First-principles data

When YTaON2 (Cmcm) is calculated with DFT (r2SCAN), the volume is 11.9 Å³ per atom.